Computed values

Crystal	Case	Functional	Remark	Result
N3≡Ga• dangling bond near the Si3N4/GaN polar-face interfaces	0.6 Å into the GaN from interface 1, the Ga face, (0001), of GaN against Si3N4, total charge 0, reaction: Ga-H + H′2 → Ga-H′ + HH′	r2SCAN	one path at one site in one model; the H2 is bound to the site; the end is hardly a minimum; not checked against measurements	E_a,rev 0.00 eV; energy change of the reaction (products minus reactants) 0.70 eV
H-Si(100) surface (2×1, 1 H on each dimer atom)	etch step (*Si)SiBr3 → *SiBr + SiBr2(g) (SiBr2 leaving; once the site has reacted with 2 HBr), computational cell spanning 1.18 nm² in the surface plane	r2SCAN+rVV10	this method missed its lab check on barriers; may include the relief of strain in an etched pit; the saddle may be that of another motion	reverse barrier from the adsorbed products 0.17 eV
α-cristobalite SiO2(101) with 4.9 single silanols per nm²	reaction O-SiH2(NHtBu)* + NH3 → O-SiH2(NH2)* + tBuNH2 (co-reactant's ligand exchange; following O-H* + SiH2(NHtBu)2 → O-SiH2(NHtBu)* + tBuNH2; the grafted Si is bonded to one O of the surface), 1.63 nm² cell	ωB97M-V//r2SCAN+rVV10 with a CCSD(T) cluster correction	r2SCAN+rVV10 missed its lab check on barriers; a higher saddle may lie on the way; a lower path may exist; the by-product is still bonded	reverse barrier from the adsorbed products 0.30 eV
otherwise H-passivated Si(110) surface	reaction SiH3* + H* → SiH2* + H2(g) (elimination from an adsorbed fragment; the group's H leaves with the other site's H) at two bonded surface atoms (Ge-SiH3 and Ge-H), cell cross-section 1.25 nm² parallel to the surface	HSE06-D3(BJ)//r2SCAN+rVV10	not checked against measurements; may be too high, as the path was followed without spin; the path's product lies well above the lowest	reverse barrier from the adsorbed products 0.29 eV
regular Si-O bond near the interface of SiO2 on Si0.5Ge0.5(001) strained to Si	0.6 Å into the Si0.5Ge0.5 from interface 1, total charge 0, reaction: Si-O + H2 → Si-H + H-O	HSE06	one path at one site in one model; not checked against measurements	E_a,rev 0.75 eV
bare tetragonal SrTiO3(001), SrO-ended	etch step SF4(g) → F (on 2 Sr) + F (on 3 Sr and 1 Ti) + SF2 (on 2 O and 2 Sr) (SF4 breaking its S-F bond), 1.21 nm² cell	ωB97M-V//r2SCAN+rVV10	not checked against measurements; the path starts from an adduct; the saddle covers only a later part of the step; the saddle covers only part of the step	reverse reaction barrier 2.11 eV
NH2/NH-terminated β-Si3N4(0001) (6.0 and 6.0 nm⁻², respectively)	etch step (*N)2(*NH)SiF + CH2F2(g) → (*N)2SiF2 + *NH(CH2F) (CH2F2 breaking the Si-N back bond (to *NH)), simulation cell with a 1.50 nm² cross-section parallel to the surface	RPBE//r2SCAN+rVV10	r2SCAN+rVV10 missed its lab check on barriers; other bonds change too	reverse reaction barrier 1.79 eV
Ge(111) covered by 1 ML Br (one per top Ge atom)	etch step (*Ge)2GeBr2 + HBr(g) → (*Ge)GeBr3 + *GeH (HBr breaking the Ge-Ge back bond; once the site has reacted with 1 Br2), simulation cell with a 1.25 nm² cross-section parallel to the surface	r2SCAN+rVV10	this method missed its lab check on barriers; a barrierless path may exist; a higher saddle may lie on the way; an adsorbed atom starts beneath the surface; includes the strain of a crowded layer; other bonds change too; the saddle covers only a later part of the step; the saddle covers only part of the step	reverse reaction barrier 0.71 eV
an O vacancy near the interface of amorphous Al2O3 on ZnO(11-20)	0.5 Å into the amorphous Al2O3 from interface 1, total charge +2, reaction: H in the O vacancy + H on a nearby anion → the vacancy + H2	HSE06	one path at one site in one model; the products have a lower arrangement; not checked against measurements	E_a,rev 0.29 eV; energy change of the reaction (products minus reactants) 0.51 eV
near-interfacial V_O in an amorphous Al2O3/InGaZnO4 bilayer, both layers amorphous	0.4 Å into the amorphous Al2O3 from interface 2, total charge 0, reaction: the O vacancy + H2 → 2 H on its cations	HSE06	one path at one site in one model; the H2 is bound to the site; not checked against measurements	E_a,rev 0.96 eV
otherwise clean Ge(001)-2×1 in which one C atom replaces the first atom's dimer partner	reaction Cl* + H* → HCl(g) (recombinative desorption) at neighbouring atoms of two dimers in one row (Ge-Cl and Ge-H), cell cross-section 2.56 nm² parallel to the surface	rev-vdW-DF2//r2SCAN+rVV10	r2SCAN+rVV10 missed its lab check on barriers	reverse barrier from the adsorbed products 0.21 eV
near-interfacial V_O in an amorphous Al2O3/In3GaZn2O8 bilayer, both layers amorphous	2.2 Å into the amorphous Al2O3 from interface 1, total charge +2, reaction: H in the O vacancy + H on a nearby anion → the vacancy + H2	HISS	one path at one site in one model; not checked against measurements	E_a,rev 0.25 eV